Crystal	Symmetry	Case	Method	Remark	Result
freestanding (001)-oriented film of θ-phase Al2O3 (C2/m, 6 cation layers thick)	-	indices based on a 11.8 × 2.9 × 5.6 Å unit cell, +2% in-plane biaxial strain, no adsorbates	one-shot HSE06 on r²SCAN+rVV10 orbitals and geometries	not checked against measurements; the k-mesh can miss a band edge	E_vac − E_CBM(bulk) averaged over both faces 4.27 eV
N on O's site in amorphous InGaZnO4	-	at an O site originally bonded to Ga at 1.83 Å, Zn at 1.93 Å, Zn at 1.96 Å	HSE06 (relaxed in HSE06)	a learned potential made the glass; not checked against measurements, and a related check on crystals missed; one site in one model	ΔE for filling V_O with ½N2 (q = 0 → -1, E_F = E_CBM, negative if favorable) 0.26 eV; ΔE for filling V_O with ½N2 (q = +2 → -1, E_F = E_CBM, negative if favorable) 0.78 eV
fluorite-type AuIn2	-	J ⟂ [1-10] within the (110) surface plane, single crystal, Fuchs-Sondheimer-type diffuse surfaces with p = 0	r²SCAN + a Boltzmann size-effect model	not checked against measurements; its bulk resistivity comes from a calculation that missed its lab check	ρ_film (5 nm, 295 K) 16.3 uOhm cm; ρ_film (10 nm, 295 K) 12.3 uOhm cm; ρ_film (20 nm, 295 K) 10.1 uOhm cm
amorphous In-Zn oxide (In:Zn = 1:3)	-	Zn atom (bonded to 4 O and 1 H; to 4 O without the defect; 1.90 Å from the defect) at interstitial H (charge -1; as H on metal; nearest metals Zn at 1.8 Å, Zn at 1.9 Å, In at 2.1 Å, Zn at 2.9 Å and Zn at 3.0 Å)	r²SCAN	such values missed their lab check; a learned potential made the glass; usually not the lowest form at this charge; the sign means little, as η is near 1	⁶⁷Zn quadrupolar coupling constant C_Q -10.7 MHz; EFG asymmetry parameter η 0.95
Mo3Si	Pm-3n	Cl-on-Si substitution (Cl_Si)	PBEsol	not checked against measurements	formation energy relative to the most stable Cl site in the extreme Mo-rich limit, where a native defect has zero formation energy 0.00 eV; formation energy relative to the most stable Cl site in the extreme Si-rich limit, where a native defect has zero formation energy 2.40 eV; formation energy relative to the most stable Cl site, at the midpoint of the chemical potential range 0.53 eV
clean TiN(100)	-	reaction [C2H6N]* + Ru(chd)(CO)3 → [C2H6N]Ru(chd)(CO)2* + CO (Ru(chd)(CO)3 = tricarbonyl(1,3-cyclohexadiene)ruthenium) at a full inhibitor layer of bis(dimethylamino)dimethylsilane (bound by SiMe2(NMe2)2 → SiC4H12N* + C2H6N*; 1.1 per nm²), lateral cell area 1.78 nm², under 10 Pa of gas	transition-state theory on rev-vdW-DF2//r²SCAN+rVV10	not checked against measurements; a spectator ligand has slipped on or left its metal; from a constrained structure, not a true saddle; its electronic state is in doubt; the true top may be higher; with estimated vibrations	E_a(from adsorbed state, 250 °C) in the Arrhenius rate law 2.13 eV; common logarithm of the forward reaction rate coefficient (per second, from the adsorbed state) at 250 °C -7.5; log10 of the reverse rate constant in s⁻¹ at 250 °C 3.3; log10 of the reaction probability at 250 °C -23.0
pristine (0001) facet of hexagonal-phase La2O3	-	Cl atom (in Cl3Hf; bonded to Hf, and to 2 La of the surface) of the adsorbed product of the step HfCl4 → HfCl3* + Cl*, adsorption density 0.83 nm⁻²	r²SCAN on r²SCAN+rVV10 geometries	the product may have lower forms; a little less sure, as it converged slowly	QTAIM charge of Cl in the presence of the core hole, including the hole's charge 0.00 e; adsorbate's uptake of Bader electrons in response to core ionisation (overstates the charge transfer) 0.17
aqueous-phase scission of the germanium–oxygen bond in GeCl3-OGeH3 (a molecular model for GeO2) by the F⁻ ion	-	extra explicit waters: 3, etchant: 1 M, mechanism: associative	r²SCAN-D4/SMD//B3LYP-D4	this method missed its lab check	ΔG of the reactant complex vs. separated reactants (25 °C) 39.5 kJ/mol; Gibbs free energy of the first intermediate (adduct) relative to the separated reactants at 25 °C -10.8 kJ/mol; free energy of the second transition state (formation of the Ge–O bond) relative to the isolated reactants at 25 °C 3.8 kJ/mol; free energy of intermediate 2 (an adduct) with respect to the isolated reactants at 25 °C -13.5 kJ/mol; free energy at 25 °C of the third activated complex (3 hydrogen transfers) with the separated reactants taken as zero -3.7 kJ/mol; Gibbs free energy of the third intermediate (adduct) relative to the separated reactants at 25 °C -15.9 kJ/mol
gas-phase dissociative ionization e⁻ + AlH(OEt) → AlH⁺ + OEt + 2 e⁻	-	-	B2GP-PLYP-D3(BJ)//ωB97X-D3(BJ)	not checked against measurements; a structure keeps a stray imaginary mode	thermochemical onset at 0 K 11.60 eV
the gas-phase reaction HfF4 → HfF3 + F	-	-	PBE0-D3(BJ)	-	length of the Hf-F bond to the dissociating ligand before dissociation 1.887 Å; summed Wiberg-Mayer bond order to the departing ligand 0.84; relaxed force constant of the dissociating bond 435 N/m; Σq_Bader over the atoms of the leaving ligand, reactant state -0.70 e; D_e (frozen fragment geometries) 673 kJ/mol
a-SiCN:H with 21 at.% H (modeled as Si46N32C26H28)	-	reaction Si-N + NH3 → Si-NH2 + H-N of one molecule with one Si-N bond, at one 1.79 Å bond picked for a low transition state and for a low product, with the attacked Si bonded to 1 H and 3 N, and the leaving N to 3 Si at angles of 89° and 120° to the bond	r²SCAN+rVV10	not checked against measurements; the glass is a bond-switching model; this glass's gap and easiest reactions may be those of defects	E(pre-reaction complex) − E(empty glass) − E(free molecule) 0.18 eV
metathesis reaction SiHCl3 + AlH(CH3)2 → SiH2Cl2 + Al(CH3)2Cl in the gas phase	-	-	PW6B95-D3(BJ)//ωB97X-D3(BJ)	not checked against measurements	activation enthalpy ΔH‡ at 298 K for the singlet pathway from isolated reactants -11.2 kJ/mol